| Crystal | System | Functional | Remark | E_rel vs. AbbA BcA stacking [meV per unit cell] | Interlayer gap Δz between the interfacial atomic planes [Å] |
|---|---|---|---|---|---|
| parallel bilayer of CdCl2 on GaSe in AbbA AbC stacking | anion positions in capital letters, lowest plane first, strained to remove the lattice mismatch | optB86b-vdW | not checked against measurements; sensitive to the choice of valence shells | 62.77 | 3.723 |